r²SCAN gives monoclinic NbScO4 (space group C2/m) (cell parameters taken from AlNbO4) an average nearest-neighbor distance ⟨dNN⟩ of 1.862 Å and an average distance from the Sc site to its 6 nearest neighbors of 2.006 Å.